{"compound": "Gd3Pt5", "space_group": "P-62m", "method": "r2SCAN meta-GGA", "field gradient Vzz (Gd) [×10²¹ V/m²]": -14.7, "field gradient's asymmetry (Gd)": 0.35, "quadrupole coupling size (Gd) [MHz]": 450, "highest NQR line (Gd) [MHz]": 230}